[r²SCAN] YPd2Al4 (Pnma, orthorhombic): formation energy from the elements = -0.78 eV per atom
[r²SCAN] Ca2Pt3In (R-3m, rhombohedral): real part of the relative permittivity at 633 nm = -9.3, absorptive part ε_2 of the complex permittivity for 633 nm light = 16